Calculated properties

r²SCAN gives In diffusion in bulk hcp Ru (remark: this method missed its lab check) a migration energy of the In–vacancy pair on Ru sites of 2.47 eV.